Within r2SCAN+rVV10 with HSE06 band edges, Ge4TeSe3 (space group R3m) is found to have a p-type pinning energy E_pin(p) − E_VBM of -0.70 eV.
BiYOSe2 (space group P4/nmm) was studied in r2SCAN+rVV10, where its calculated monolayer band gap equals 1.16 eV and its calculated Eg (monolayer, with SOC) equals 0.41 eV.
Within r2SCAN, an excess electron self-trapped as a small polaron in Al2Ag2SeS3 (space group C2) (remark: no self-trapped carrier was found) is found to have a self-trapping energy EST of 0.00 eV.
Within r2SCAN with HSE06 band edges, the O_{Cl} defect in BiAgSCl2 (space group Cmcm) (at the allowed chemical potentials that minimize its formation energy) (remark: further charges may be stable) is found to have a formation energy with the Fermi level at midgap of 0.91 eV.
Interstitial H in alpha-quartz GeO2 (space group P3121) was studied in HSE06 (remark: the host may rearrange around H_i(-1)), where its metastable acceptor ionization energy (0/-) equals 4.42 eV and its metastable acceptor level (0/-) below Ec equals 1.04 eV.
Within HSE06, the H_{i} defect in TaAgS3 (space group Cmcm) is found to have a donor level (+/0) above Ev of 0.36 eV and a donor ionization energy (+/0) of 0.03 eV.
A random solid solution of V0.5Nb0.5Pt2 (space group Immm) was studied in r2SCAN, where its formation energy equals -0.69 eV/atom.
Within HSE06, the (001) surface of MnPS3 (space group C2/m) (ending in 3 S over P, from the bulk band edges) is found to have a valence band maximum below the vacuum level of 6.67 eV.
Interstitial H in BiSb7Te12 (space group C2/m) (in the growth that favours it most) was studied in r2SCAN+rVV10 with HSE06 band edges, where its E_form at the VBM (q = +1) equals 1.51 eV and its E_form at the VBM (q = -1) equals 2.20 eV.
Within r2SCAN+rVV10 with HSE06 band edges, the P_{Cr} defect in CrO3 (chromium trioxide) (space group Ama2) (at the chemical potentials of the host's decomposition phases) is found to have a formation energy with the Fermi level at midgap of 1.58 eV.
The Va_{F} defect in AgNa4F5 (space group Immm) (crystallographic position 4j, x/a = 0.5, y/b = 0, z/c = 0.11) was studied in r2SCAN with HSE06 band edges (remark: further charges may be stable), where its number of singly occupied orbitals in the +1 charge state equals 0.00, its number of singly occupied orbitals in the 0 charge state equals 1 and its number of singly occupied orbitals in the -1 charge state equals 0.00.
Sb on Ge's site in CuGePS (space group R3m) (in the growth that favours it most) was studied in r2SCAN with HSE06 band edges, where its formation energy with the Fermi level at midgap equals 1.34 eV.
Within HSE06, the (310) surface of Zn2SnO4 (space group Cmmm) (ending in half a plane of O over Zn, half a plane of O and Sn, from the bulk band edges) is found to have a valence band maximum below the vacuum level of 8.74 eV. Measurements on Zn2SnO4 (Fd-3m) find an ionisation energy of 7.94 eV.
Within HSE06, N_{i}-F_{C} in 4H-silicon carbide (remark: F_C–N_i(+2) can rearrange into a lower defect; F_C–N_i can rearrange into a lower defect; shallow levels aren't counted) is found to have a highest stable charge state of 2 e.
The (110) facet of ZnAl2Se4 (zinc aluminum selenide) (space group Fd-3m) (terminated by half a layer of Se over half a layer of Al, half a layer of Se and ZnAlSe2, from the bulk band edges) was studied in HSE06, where its valence band maximum below the vacuum level equals 6.87 eV.
Zr_{Hf}-W_{Hf} in monoclinic hafnium oxide (space group P2_1/c) was studied in HSE06 (remark: some electrons of W_Hf–Zr_Hf(-3) may be the host's own), where its total spin moment for q = -3 equals 1 μB.